## LaHf15N8 (space group Imm2)
DFT-r2SCAN results
energy of formation: -1.25 eV per atom

## HfPtSi (210) surface (space group Pnma)
DFT-r2SCAN results
adsorption energy of O by r2SCAN: -2.07 eV
adsorption energy of C by r2SCAN: 2.16 eV
adsorption energy of C less that of O by r2SCAN: 4.23 eV